Simulation summary

According to r2SCAN ΔSCF on r2SCAN+rVV10 geometries, a surface Al atom (bonded to 5 O, and to Cl of the adsorbate; 1.7 Å below the adsorbate-free surface's top heavy atom; one of 2 alike) beside the adsorbed product of the step O-H* + HfCl4 → O-HfCl3* + HCl on OH-terminated α-Al<sub>2</sub>O<sub>3</sub>(1-102) with terminal and bridging OH densities of 4.1 and 4.1 nm⁻², respectively (coverage 0.82 per nm²) (remark: its lab check passed, but had no case like this; its calibration, in a metal, may not carry over; the product may have lower forms) has a core-level Al 2p3/2 binding energy (from the vacuum level of the adsorbate-free surface, calibrated to one measured line) of 79.12 eV.
According to RPBE ΔSCF on r2SCAN+rVV10 geometries, a surface Al atom (bonded to 9 Al, and to O of the adsorbate; 0.1 Å above the adsorbate-free surface's top heavy atom; one of 3 alike) beside adsorbed atomic O on clean Al(111) surface (coverage 0.91 per nm²) (remark: its lab check passed, but had no case like this) has a core-level Al 2p3/2 binding energy (from the Fermi level, calibrated to one measured line) of 73.13 eV and a core-level Al 2p3/2 binding-energy shift (relative to the substrate's own line) of 0.48 eV.
According to r2SCAN ΔSCF on r2SCAN+rVV10 geometries, a surface Al atom (bonded to 6 Ru and 4 Al; level with the surface's top heavy atom; one of 8 alike) of bare RuAl(110) (remark: its lab check passed, but had no case like this; its calibration, in a metal, may not carry over) has a core-level Al 2p3/2 binding energy (from the Fermi level, calibrated to one measured line) of 71.71 eV.
According to PBEsol ΔSCF on r2SCAN+rVV10 geometries, a surface Al atom (bonded to 6 Ni and 2 Al, and to F of the adsorbate; 0.2 Å above the adsorbate-free surface's top heavy atom; one of 2 alike) beside intact adsorbed SiF4 on pristine NiAl(110) (coverage 1.08 per nm²) (remark: its lab check passed, but had no case like this; partly dissociated, with a bond stretched by over 18%; its calibration, in a metal, may not carry over) has a core-level Al 2p3/2 binding energy (from the Fermi level, calibrated to one measured line) of 73.04 eV.